Computed values

When the recoil ejection of HfF5 from the surface of rearranged form of amorphous HfO2 with F, then modified (added HF: 1.7 per nm²) (kick along the outward normal to the group HfF5 as a whole with ligands that it shared with its neighbours, which has 1 Hf-O and 4 F-Hf bonds to the surface and whose Hf lies 1.84 Å below the highest atom, 1.19 nm² cell at 0 K, one trajectory after a recoil of 10.25 eV) is calculated with r2SCAN molecular dynamics (remark: may be off, as the trajectory didn't conserve energy well; a learned potential made the glass), the potential energy change ΔV at 221.8 fs along the trajectory is 6.77 eV, the potential energy change ΔV at 283.3 fs along the trajectory is 7.25 eV and the potential energy change ΔV at 355.3 fs along the trajectory is 7.19 eV.